Computed values

HfO₄Zr in No. 7, pair made of O-site F and Hf-site W, polar orthorhombic phase, Hf and Zr in alternate (001) planes, charge 0, spin 3/2, on the O site with 2 Hf and 1 Zr at a mean 2.11 Å, about C1 symmetry, nucleus: W with 5 O at 2.04 to 2.16 Å and 1 F at 2.20 Å, part of the defect and with the most spin by PBEsol on HSE06 geometries (remark: transition-metal guests' couplings missed their lab check; much of the isotropic part may be the PAW potential's error; the PAW potential made test molecules' isotropic parts too large; the orbital term is left out, and may be large; the isotropic part lacks core polarization) => A_iso(¹⁸³W) -71.4 MHz
wurtzite AlN, Al-site W, charge 0, spin 3/2, about Cs symmetry, nucleus: W with 4 N at 2.00 to 2.18 Å, part of the defect and with the most spin by DD-PBE0 on HSE06 geometries (remark: transition-metal guests' couplings missed their lab check; the ground state is unsure; much of the isotropic part may be the PAW potential's error; the PAW potential made test molecules' isotropic parts too large; the orbital term is left out, and may be large; the isotropic part lacks core polarization) => A_iso(¹⁸³W) -41.4 MHz